r²SCAN+U gives NiMgP2O7 (C2) (remark: without LO-TO splitting) a highest zone-center phonon of 1144 cm-1.
DD-r²SCANH with spin-orbit coupling gives ordered Hf0.75Zr0.25O2 (I-42m) an excess of the least direct gap over the band gap by DD-r2SCANH of 0.03 eV.